Computed values

Compound	Space group	Theory	Result
Pd6Ag3AuSn2 intermetallic	Cm, #8	DFT (r2SCAN)	ρ 11.68 g/cm³; ⟨dNN⟩ 2.764 Å; unit cell dimension a 8.538 Å; cell parameter along the b axis 7.484 Å; lattice parameter c 6.568 Å; conventional unit cell angle β 108.9 deg
Cs2Cd2SSe2	C2/m	DFT (r2SCAN)	ρ 4.756 g/cm³; ⟨dNN⟩ 2.809 Å; unit cell dimension a 14.43 Å; cell parameter along the b axis 4.438 Å; lattice parameter c 8.805 Å; conventional unit cell angle β 122.6 deg
Ag3ScIn2Te6	C2	DFT (r2SCAN)	ρ 5.549 g/cm³; ⟨dNN⟩ 2.798 Å; unit cell dimension a 14.56 Å; cell parameter along the b axis 6.447 Å; lattice parameter c 9.187 Å; conventional unit cell angle β 108.8 deg
AgGa3As2Te2	P-4m2, #115	DFT (r2SCAN)	ρ 5.653 g/cm³; ⟨dNN⟩ 2.554 Å; unit cell dimension a 4.139 Å; lattice parameter c 12.38 Å; avg. NN distance at the Ga site (4 neighbors) 2.531 Å